First-principles data

With DFT (r2SCAN), we obtain for PbZnS2 [Pnma] a static dielectric constant κ of 14.4.